{"formula": "chalcopyrite CdSnP2", "sg": "I-42d", "case": "Mn substituting for Cd, 1 in 8", "xc": "DFT (PBEsol)", "substitution energy [eV]": 0.53}
{"formula": "AgBaPd", "sg": "P-6m2", "case": "Cd_Ag defect, 1/12 substitution", "xc": "DFT (PBEsol)", "substitution energy [eV]": -0.37}
{"formula": "Cr23C6-type B6Co23", "case": "As_Co defect (next to 3 B), 1/23 substitution", "xc": "DFT (PBEsol)", "substitution energy [eV]": 1.49}
{"formula": "Li3Nb4O12Sr", "sg": "Im-3", "case": "N_O defect, 1/24 substitution", "xc": "r2SCAN+D3(BJ)-ATM", "substitution energy [eV]": 3.25}
{"formula": "Ag4BiSb", "sg": "F-43m", "case": "Sn_Bi defect, 1/4 substitution", "xc": "mBEEF", "remark": "doubtful: it includes the strain energy of another functional's geometry", "substitution energy [eV]": -0.13}
{"formula": "Ca3Ge4Ru4", "sg": "I-43m", "case": "Zn_Ge defect, 1/12 substitution", "xc": "BEEF-vdW", "remark": "doubtful: it includes the strain energy of another functional's geometry", "substitution energy [eV]": 1.41}
{"formula": "KNaTa2O6", "sg": "Fm-3m", "case": "Ca substituting for Na, 1 in 4", "xc": "DFT (PBEsol)", "remark": "doubtful", "substitution energy [eV]": -1.90}
{"formula": "Al2Ga6S3Se5", "sg": "P3m1", "case": "P_S defect (site 2 of 3), 1/9 substitution", "xc": "vdW-DF", "remark": "doubtful: it includes the strain energy of another functional's geometry", "substitution energy [eV]": 2.02}
{"formula": "As4Ca2Ni3", "sg": "P4mm", "case": "P_As defect (5-fold site), 1/16 substitution", "xc": "DFT (LDA)", "remark": "doubtful: it includes the strain energy of another functional's geometry", "substitution energy [eV]": -0.55}
{"formula": "CdHgTe4Zn2", "sg": "Pmm2", "case": "Al_Zn defect, 1/8 substitution", "xc": "DFT (r2SCAN)", "remark": "doubtful", "substitution energy [eV]": 0.79}
{"formula": "B7Mg", "sg": "C2/m", "case": "O_B defect (site 1 of 5), 1/56 substitution", "xc": "hybrid DFT (HSE06)", "remark": "doubtful: it includes the strain energy of another functional's geometry", "substitution energy [eV]": 1.72}
{"formula": "La3SSe2", "sg": "P-3m1", "case": "I_S defect, 1/4 substitution", "xc": "DFT (r2SCAN)", "substitution energy [eV]": 2.68}
{"formula": "As3Ga8P3Sb2", "sg": "Amm2", "case": "Cd_Ga defect (next to 4 As), 1/16 substitution", "xc": "SevenNet-0 (machine-learned potential)", "substitution energy [eV]": 0.57}
{"formula": "BiIn", "sg": "P4/nmm", "case": "Zr_In defect, 1/16 substitution", "xc": "DFT (LDA)", "remark": "doubtful: it includes the strain energy of another functional's geometry", "substitution energy [eV]": 0.19}
{"formula": "Sb4V5", "sg": "I4/m", "case": "Nb_V defect (12-fold site), 1/15 substitution", "xc": "OFR2", "remark": "doubtful: it includes the strain energy of another functional's geometry", "substitution energy [eV]": -0.20}
{"formula": "AgAuGa2Se4", "sg": "I-4", "case": "Na_Ag defect, 1/5 substitution", "xc": "hybrid DFT (HSE06)", "remark": "doubtful: it includes the strain energy of another functional's geometry", "substitution energy [eV]": -1.45}